At the HISS level, V_Ga near the SiO2/GaN(1-100) interface (in the GaN, 0.6 Å away from interface 2, site bonded to 3 nitrogen and 1 oxygen atoms) (remark: one site in one model; includes a wider rearrangement of the stack; not converged with the cell's size; the same calculation in HSE06 missed its lab check) shows a transition level above valence band of GaN (0/-3) of 3.52 eV.